Computed values

## organosilicate glass (SiCOH) with two methyl groups to three Si (modelled as Si27C18O45H54), reaction Si-O + H2O → Si-OH + H-O of one molecule with one Si-O bond, at one 1.63 Å bond picked as typical, with the attacked Si bonded to 3 O and 1 C, and the leaving O to 2 Si at an angle of 145° to the bond
rev-vdW-DF2 on r2SCAN+rVV10 geometries results
remark: not checked against measurements; the glass is a bond-switching model
energy of the molecule beside the bond before it reacts (relative to the free gas and the empty glass): -0.41 eV

## hydrogenated amorphous silicon carbonitride (a-SiCN:H, 39 at.% H, Si36N22C28H54 cell), reaction Si-H + CH3OH → Si-OCH3 + H2 of one molecule with one Si-H bond, at one 1.49 Å bond picked for a low product, with the attacked Si bonded to 1 H, 1 N and 2 C, and the leaving H to 1 Si
PBE0-D3(BJ) on r2SCAN+rVV10 geometries results
remark: not checked against measurements; the glass is a bond-switching model
energy of the molecule beside the bond before it reacts (relative to the free gas and the empty glass): -0.55 eV